Computed values

Compound  Space group  Case  Theory  Remark  Result
Si(001) surface covered with SiO2  -  Si dangling bond (backed by three Si, a model of the Pb1 centre) near the interface, 0.6 Å into the Si from interface 2, total charge 0, reaction: Si-H + NH3 → Si-NH2 + H2  RPBE  one path at one site in one model; an end point may not be fully relaxed; more than one step, with one saddle converged; not checked against measurements  energy of the transition state relative to the final state 1.44 eV
LaSi2  I41/amd  -  RPBE + defect scattering theory  not checked against measurements  residual resistivity per at.% excess La in the dilute limit, with Si vacancies as the compensating defect 63.9 μΩ-cm; residual resistivity per at.% excess Si in the dilute limit, with La vacancies as the compensating defect 17.8 μΩ-cm
gas-phase dissociative electron attachment e⁻ + TeMe(CF3) → TeMe + CF3⁻  -  -  B2GP-PLYP-D3(BJ)//ωB97X-D3(BJ)  not checked against measurements  thermodynamic energy threshold E_thr at 0 K 0.50 eV
amorphous SiO2 at a coverage of 4.1 OH/nm² after conversion of one O-H* site to O-Ru(CO)3(tmm·H)* by Ru(tmm)(CO)3 with no gaseous byproduct  -  reaction Ru(CO)3(tmm·H)* + H2 → RuH(CO)3(tmm·H)* + H* (with that H on an atom that held the fragment), 10 Pa gas pressure, 1.45 nm² cell  transition-state theory on optB88-vdW//r2SCAN+rVV10  not checked against measurements; one patch of a glass that a learned potential made; the slab has a lower form; with estimated vibrations  common logarithm of the forward reaction rate coefficient (per second, from the adsorbed state) at 250 °C -1.4
amorphous In-Ga-Zn oxide (In:Ga:Zn = 3:1:1)  -  In atom (neighbours O at 2.04, 2.22, 2.23, 2.32 and 2.43 Å; H at 1.80 Å; nearest metal Ga at 2.93 Å; 1.8 Å from the defect) at an O vacancy holding one H (charge +1; as H on metal; the missing O was bonded to 2 In and 1 Zn; nearest metals In at 1.8 Å, Zn at 1.9 Å, In at 2.1 Å, In at 3.3 Å and Zn at 3.4 Å)  r2SCAN meta-GGA  such values missed their lab check, which had only other elements; a learned potential made the glass; includes a lasting rearrangement of the glass  ¹¹⁵In NQCC (C_Q) -360 MHz; electric field gradient asymmetry parameter 0.50
Si-terminated hexagonal MoSi2(10-11) with adsorbed HCl  -  -  rev-vdW-DF2  this method missed its lab check; some starts fell apart, so it may be short-lived  surface binding energy of the adsorbate, Eb (negative if bound) -0.26 eV
Si(100)-p(2×2) (clean, buckled dimers)  -  O atom (in ClMoO2; bonded to Mo, and to Si of the surface) of the adsorbed product of the step MoO2Cl2 → MoO2Cl* + Cl*, coverage 0.85 × 10¹⁴ cm⁻²  r2SCAN ΔSCF on r2SCAN+rVV10 geometries  not checked against measurements; the product may have lower forms; less sure, as electrons probably drifted into a level that the hole pulls down  O 1s core-level shift with respect to Mo-bound O in gaseous MoO2Cl2 -2.54 eV; final-state effect on the O 1s core-electron binding energy shift from O bonded to Mo in gaseous MoO2Cl2 -1.81 eV
InP  F-43m  cleavage along the (110) plane, cleavage across an interplanar gap of 2.09 Å, exposing In and P atoms on each side  r2SCAN meta-GGA  -  cohesive stress at a rigid separation of 1.05 Å 12.2 GPa; cohesive stress at a rigid separation of 1.4 Å 8.79 GPa; cohesive stress at a rigid separation of 1.9 Å 4.72 GPa; cohesive stress at a rigid separation of 2.6 Å 1.75 GPa; cohesive stress at a rigid separation of 3.6 Å 0.38 GPa